We ran PBE+D3(BJ) on BiSb3Te6 (R3m) (-1% biaxial strain in the (0001) plane) and found that its ε⊥ (normal to the (0001) plane) is 1.086 %.
We ran PET-OMat-S (machine-learned potential) on rhombohedral Ge3Hf3N8 (R3) and found that its volume is 13.0 A^3/atom.
Experiment gives unstrained SnS2 (CdI2 type (C6), P-3m1) a smallest direct gap of 2.88 eV (direct transition, optical absorption). When SnS2 (Fd-3m) (+1.6% uniaxial strain along [111]) is calculated with PBE0@PBE, the calculated smallest valence-to-conduction band gap at the same k-point is 2.793 eV.
We ran GLLB-SC on hexagonal MgSe2Zn (P6_3mc) (biaxially strained by +3.6% in the (0001) plane, cell otherwise fixed) and found that its calculated smallest valence-to-conduction band gap at the same k-point is 2.619 eV.
We ran DFT (LDA) on trigonal GaInPSb (P3m1) ((0001) in-plane biaxial strain of +1.2%) (remark: without LO-TO splitting) and found that its top zone-centre optical mode is 333 cm⁻¹.
When zinc-blende SeZn (F-43m) ((001) in-plane biaxial strain of +1%) is calculated with DFT-PBE (remark: doubtful), the average in-plane normal stress (+ tensile, − compressive) is 0.715 GPa.
We ran DFT-r2SCAN on orthorhombic Cs2FeO2 (Ibam) and found that its net magnetization is 0.00 μB per atom.
We ran DFT-r2SCAN on orthorhombic AsGa4P3 (Amm2) (uniaxial strain ε = +2.25% along [100]) (remark: without LO-TO splitting) and found that its top zone-centre optical mode is 361 cm⁻¹.